First-principles data

formula; space group; experiment; functional; remark; formation energy [eV per atom]
Cu₅Cd₂O₇; R3m, rhombohedral; -; vdW-DF-cx; doubtful: it includes the strain energy of another functional's geometry; -0.64
B2 PdAl; Pm-3m; PdAl (phase not stated): formation enthalpy = -180 kJ/mol, or -0.95 eV/atom; RPA@r²SCAN; -; -0.90
ScPt2Ga; I4/mmm; -; HSE; -; -1.17
zinc blende MgSe; -; MgSe (phase not stated): formation enthalpy = -65.2 kcal/mol (298 K); PET-OMat-S (machine-learned potential); -; -1.25
SrPd2As2; I4/mmm; -; HSE; doubtful: it includes the strain energy of another functional's geometry; -0.92
Cu₃C; R3̄c, rhombohedral; -; GGA-PBEsol; -; 0.61
ordered BeTe₀.₂₅Se₀.₇₅; Amm2, orthorhombic; -; r²SCAN-L; -; -0.68
NiCo2Ge2; P3m1; -; GGA-PBEsol; -; -0.22
BiMgBaF; P4/nmm, tetragonal; -; r²SCAN; -; -2.11
W₃S₈O; Cmmm, orthorhombic; -; GGA-PBEsol; -; -0.14
TaRbF₃; Pm3̄m, cubic; -; GGA-PBEsol; doubtful: the cells may be in different spin or electronic states, so their differences needn't come from the stated change; -1.82
ZrLi₂Cs₂Se₄; C222, orthorhombic; -; vdW-DF2; -; -1.58
Zn2Cu3Ge; R-3m; -; r²SCAN+SOC; -; 0.05
ordered Ta₀.₅Nb₀.₅As₀.₅P₀.₅; Pc, monoclinic; -; GGA-PBEsol; -; -0.86
AlTi; Pnma, orthorhombic; AlTi (P4/mmm): formation enthalpy = -75 kJ/mol; r²SCAN+rVV10; doubtful: it includes the strain energy of another functional's geometry; -0.43
GaPdMg₅; P4/mmm, tetragonal; -; HSE; doubtful: it includes the strain energy of another functional's geometry; -0.33